{"compound": "rhombohedral BaAgCl6", "space_group": "R-3m", "method": "PET-MAD-S 1.6 (machine-learned potential)", "remark": "without LO-TO splitting", "ω_max(Γ) [1/cm]": 268}
{"compound": "tetragonal Ga2AlPAs2", "space_group": "I-4m2", "method": "PET-OMAD-S (machine-learned potential)", "remark": "without LO-TO splitting", "ω_max(Γ) [1/cm]": 377}
{"compound": "trigonal AlBNP", "space_group": "P3m1", "system": "under uniaxial strain of -2% in the [1-100] direction", "method": "r²SCAN", "remark": "without LO-TO splitting", "ω_max(Γ) [1/cm]": 841}
{"compound": "triclinic ZnTiO3", "space_group": "P-1", "method": "r2SCAN+D3(BJ)", "remark": "without LO-TO splitting", "ω_max(Γ) [1/cm]": 848}
{"compound": "cubic spinel MgV2O4", "system": "biaxial ε_∥ = +3%, (001) plane", "method": "GGA-PBEsol", "remark": "not the ground state; without LO-TO splitting", "ω_max(Γ) [1/cm]": 658}
{"compound": "triclinic ordered Al0.75Ga0.25O", "space_group": "P1", "system": "under uniaxial strain of +1.2% in the [001] direction", "method": "r²SCAN", "remark": "without LO-TO splitting", "ω_max(Γ) [1/cm]": 744}
{"compound": "tetragonal Hf2CrIn", "space_group": "P4/mmm", "system": "uniaxial [100] strain of +2.4%, laterally clamped", "method": "HSE", "remark": "doubtful: differences from other cells or methods may come from unequal k-meshes, smearings or other settings; without LO-TO splitting", "ω_max(Γ) [1/cm]": 233}
{"compound": "tetragonal HfPtZnCu", "space_group": "I-4m2", "method": "GGA-PBEsol", "remark": "without LO-TO splitting", "ω_max(Γ) [1/cm]": 196}